Computed values

the aqueous equilibrium [Pb(NH3)5]²⁺ + NH3 ⇌ [Pb(NH3)6]²⁺ was studied in r2SCAN-D4/SMD//B3LYP-D4 with no outer waters (remark: the same calculation in ωB97M-V/SMD missed its lab check; the method's mean absolute error on like measurements is 8.8 log units), where its log10 of the binding constant at 25 °C equals -2.7.

the ligand exchange [Hg(H2O)6]²⁺ + C3H2O4²⁻ ⇄ [Hg(C3H3O4)(OH)(H2O)2]⁰ + 3 H2O in aqueous medium (ligand, in any protonation state: malonate) was studied in ωB97M-V/SMD//B3LYP-D4 with 12 explicit outer waters plus a DLPNO-CCSD(T) correction found without them (remark: the same calculation in ωB97M-V/SMD missed its lab check; the method's mean absolute error on like measurements is 2.3 log units), where its log10 of the binding constant at 25 °C equals 8.8.

Cl⁻ binding to [CoCl2(H2O)4]⁺ in water (giving [CoCl3(H2O)3] + H2O) was studied in PBE0-D3(BJ)/SMD//B3LYP-D4 with no outer waters (remark: the same calculation in ωB97M-V/SMD missed its lab check; the method's mean absolute error on like measurements is 8.8 log units; a closed shell was kept, though an open one is lower), where its log10 of the binding constant at 25 °C equals 10.2.

Within ωB97M-V/SMD//B3LYP-D4 with 12 explicit outer waters plus a DLPNO-CCSD(T) correction found without them, the conversion of [Cu(H2O)4]⁺ plus NH3 to [Cu(NH3)(H2O)2]⁺ plus 2 H2O in aqueous medium (remark: the same calculation in ωB97M-V/SMD missed its lab check; the method's mean absolute error on like measurements is 2.3 log units) is found to have a log10 of the binding constant at 25 °C of 8.4.

F⁻ binding to [RuF2(H2O)4]⁺ in water (giving [RuF3(H2O)3] + H2O) was studied in r2SCAN-D4/SMD//B3LYP-D4 with 12 explicit outer waters (remark: the same calculation in ωB97M-V/SMD missed its lab check; the method's mean absolute error on like measurements is 1.9 log units), where its log10 of the binding constant at 25 °C equals -1.2.

the ligand substitution [In(HO2)2(H2O)4]⁺ + HO2⁻ → [In(HO2)3(H2O)3] + H2O in aqueous solution (ligand, in any protonation state: peroxide) was studied in ωB97M-V/SMD//B3LYP-D4 with 12 explicit outer waters (remark: this method missed its lab check; the method's mean absolute error on like measurements is 1.8 log units; a structure keeps a stray imaginary mode), where its log10 of the binding constant at 25 °C equals 2.8 and its standard Gibbs energy of reaction at 25 °C equals -16.0 kJ/mol.

the aqueous equilibrium [Al(H2O)6]³⁺ + C2H6O2 ⇌ [Al(C2H6O2)(H2O)5]³⁺ + H2O (ligand, in any protonation state: ethylene glycol) was studied in ωB97M-V/SMD//B3LYP-D4 with 12 explicit outer waters (remark: this method missed its lab check; the method's mean absolute error on like measurements is 1.8 log units), where its log10 of the binding constant at 25 °C equals -1.4 and its standard Gibbs energy of reaction at 25 °C equals 7.9 kJ/mol.

the formation of [In(C2H3N)(H2O)5]³⁺ from [In(H2O)6]³⁺ and C2H3N in water with loss of H2O (ligand, in any protonation state: acetonitrile) was studied in ωB97M-V/SMD//B3LYP-D4 with no outer waters (remark: this method missed its lab check; the method's mean absolute error on like measurements is 8.1 log units), where its log10 of the binding constant at 25 °C equals -1.4 and its standard Gibbs energy of reaction at 25 °C equals 8.1 kJ/mol.

the reaction [Ni(NH2OH)(H2O)5]²⁺ + NH2OH ⇌ [Ni(NH2OH)2(H2O)4]²⁺ + H2O in aqueous solution (ligand, in any protonation state: hydroxylamine) was studied in r2SCAN-D4/SMD//B3LYP-D4 with 12 explicit outer waters (remark: the same calculation in ωB97M-V/SMD missed its lab check; the method's mean absolute error on like measurements is 1.9 log units), where its log10 of the binding constant at 25 °C equals 2.6.

the binding of the C3H3N2⁻ anion to [Sn(H2O)5]²⁺ yielding [Sn(C3H4N2)(OH)(H2O)2]⁺ + 2 H2O in water (ligand, in any protonation state: pyrazole) was studied in ωB97M-V/C-PCM//B3LYP-D4 with no outer waters (remark: the same calculation in ωB97M-V/SMD missed its lab check), where its log10 of the binding constant at 25 °C equals 28.2.

the aqueous equilibrium [Cu(CN)3]²⁻ + CN⁻ ⇌ [Cu(CN)4]³⁻ (ligand, in any protonation state: cyanide) was studied in PBE0-D3(BJ)/SMD//B3LYP-D4 with no outer waters (remark: the same calculation in ωB97M-V/SMD missed its lab check; the method's mean absolute error on like measurements is 8.8 log units), where its log10 of the binding constant at 25 °C equals 0.9.

the formation of [Fe(CH5N)(H2O)5]³⁺ from [Fe(H2O)6]³⁺ and CH5N in water with loss of H2O (ligand, in any protonation state: methylamine) was studied in LC-ωPBE-D3(BJ)/SMD//B3LYP-D4 with no outer waters (remark: the same calculation in ωB97M-V/SMD missed its lab check; the method's mean absolute error on like measurements is 8.8 log units), where its log10 of the binding constant at 25 °C equals 8.0.

the ligand substitution [In(NO3)(H2O)5]²⁺ + NO3⁻ ⇄ [In(NO3)2(H2O)4]⁺ + H2O in aqueous medium (ligand, in any protonation state: nitrate) was studied in LC-ωPBE-D3(BJ)/SMD//B3LYP-D4 with no outer waters (remark: the same calculation in ωB97M-V/SMD missed its lab check; the method's mean absolute error on like measurements is 8.8 log units), where its log10 of the binding constant at 25 °C equals 0.8.

the aqueous equilibrium [Ce(C2O4)(H2O)6]⁺ + C2O4²⁻ ⇌ [Ce(C2O4)2(H2O)4]⁻ + 2 H2O (ligand, in any protonation state: oxalate) was studied in r2SCAN-D4/SMD//B3LYP-D4 with 12 explicit outer waters (remark: the same calculation in ωB97M-V/SMD missed its lab check; the method's mean absolute error on like measurements is 1.9 log units; Ce's f orbital was held fixed, which can move it by several kJ/mol), where its log10 of the binding constant at 25 °C equals 3.4.

the formation of [Au(C5H7O2)(H2O)3]²⁺ from [Au(H2O)4]³⁺ and C5H7O2⁻ in aqueous solution with release of H2O (ligand, in any protonation state: acetylacetonate) was studied in PBE0-D3(BJ)/SMD//B3LYP-D4 with no outer waters (remark: the same calculation in ωB97M-V/SMD missed its lab check; the method's mean absolute error on like measurements is 8.8 log units; a structure keeps a stray imaginary mode), where its log10 of the binding constant at 25 °C equals 48.7.

Within ωB97M-V/C-PCM//B3LYP-D4 with no outer waters, the formation of [In(NO3)(H2O)5]²⁺ from [In(H2O)6]³⁺ and NO3⁻ in aqueous solution with release of H2O (ligand, in any protonation state: nitrate) (remark: the same calculation in ωB97M-V/SMD missed its lab check) is found to have a log10 of the binding constant at 25 °C of 7.3.

Within r2SCAN-D4/SMD//B3LYP-D4 with no outer waters, the aqueous complexation reaction [V(H2O)6]³⁺ + Cl⁻ = [VCl(H2O)5]²⁺ + H2O (remark: the same calculation in ωB97M-V/SMD missed its lab check; the method's mean absolute error on like measurements is 8.8 log units) is found to have a log10 of the binding constant at 25 °C of 12.7.

Within ωB97M-V/SMD//B3LYP-D4 with no outer waters, the ligand substitution [Zn(NO3)(H2O)5]⁺ + NO3⁻ → [Zn(NO3)2(H2O)4] + H2O in aqueous solution (ligand, in any protonation state: nitrate) (remark: this method missed its lab check; the method's mean absolute error on like measurements is 8.1 log units) is found to have a log10 of the binding constant at 25 °C of 1.1 and a standard Gibbs energy of reaction at 25 °C of -6.1 kJ/mol.

Within ωB97M-V/SMD//B3LYP-D4 with 12 explicit outer waters, the ligand-exchange equilibrium [Fe(H2O)6]³⁺ + S2O3²⁻ ⇄ [Fe(S2O3)(H2O)5]⁺ + H2O in aqueous medium (ligand, in any protonation state: thiosulfate) (remark: this method missed its lab check; the method's mean absolute error on like measurements is 1.8 log units) is found to have a log10 of the binding constant at 25 °C of 2.1 and a standard Gibbs energy of reaction at 25 °C of -12.0 kJ/mol.

the aqueous-phase conversion of [Bi(H2O)8]³⁺ to [Bi(C2H5NO2)(OH)(H2O)3]²⁺ by uptake of C2H4NO2⁻ and loss of 4 H2O (ligand, in any protonation state: glycinate) was studied in r2SCAN-D4/SMD//B3LYP-D4 with no outer waters (remark: the same calculation in ωB97M-V/SMD missed its lab check; the method's mean absolute error on like measurements is 8.8 log units), where its log10 of the binding constant at 25 °C equals 19.5.

the ligand-exchange equilibrium [Al(H2O)6]³⁺ + H2P2O7²⁻ ⇄ [Al(H2P2O7)(H2O)5]⁺ + H2O in aqueous medium (ligand, in any protonation state: pyrophosphate) was studied in ωB97M-V/C-PCM//B3LYP-D4 with no outer waters (remark: the same calculation in ωB97M-V/SMD missed its lab check), where its log10 of the binding constant at 25 °C equals 28.6.

Within PBE0-D3(BJ)/SMD//B3LYP-D4 with no outer waters, the formation of [Fe(C7H6N2)(OH)(H2O)4]²⁺ from [Fe(H2O)6]³⁺ and C7H5N2⁻ in aqueous solution with release of H2O (ligand, in any protonation state: benzimidazole) (remark: the same calculation in ωB97M-V/SMD missed its lab check; the method's mean absolute error on like measurements is 8.8 log units) is found to have a log10 of the binding constant at 25 °C of 27.7.

the reaction [Ru(H2O)6]³⁺ + C7H3NO4²⁻ ⇌ [Ru(C7H3NO4)(H2O)3]⁺ + 3 H2O in aqueous solution (ligand, in any protonation state: dipicolinate) was studied in ωB97M-V/C-PCM//B3LYP-D4 with no outer waters (remark: the same calculation in ωB97M-V/SMD missed its lab check), where its log10 of the binding constant at 25 °C equals 52.1.

Within ωB97M-V/C-PCM//B3LYP-D4 with no outer waters, the aqueous equilibrium [Ni(H2O)6]²⁺ + NCS⁻ ⇌ [Ni(NCS)(H2O)5]⁺ + H2O (ligand, in any protonation state: thiocyanate) (remark: the same calculation in ωB97M-V/SMD missed its lab check) is found to have a log10 of the binding constant at 25 °C of 7.8.